With r2SCAN, we obtain for an In atom (bonded to 5 O; 3.81 Å from the defect) at an O vacancy (charge 0; the missing O was bonded to 2 In and 1 Zn; nearest metals In at 2.0 Å, Zn at 2.1 Å, In at 2.6 Å, In at 2.7 Å and Ga at 3.4 Å) in amorphous In-Ga-Zn oxide (In:Ga:Zn = 3:1:1) (remark: such values missed their lab check, which had only other elements; a learned potential made the glass; it may ionize in a larger cell; the sign means little, as η is near 1) a ¹¹⁵In quadrupolar coupling constant C_Q of 235 MHz and a quadrupolar asymmetry of 0.92.